First-principles data

A substitutional nitrogen impurity at the oxygen site (NO) in ferroelectric orthorhombic hafnia (charge +2, spin 1/2, on the O site with 3 Hf at a mean 2.10 Å, about C1 symmetry, nucleus: Hf with 7 O at 2.08 to 2.28 Å, 3.08 Å from the atom with the most spin) was studied in DFT-HSE06 (remark: the electron may be partly the host's own; the isotropic part lacks core polarization), where its Hf-177 isotropic HFCC equals 21.6 MHz and its ¹⁷⁷Hf anisotropic hyperfine parameter b (A∥ = a + 2b) equals 2.41 MHz.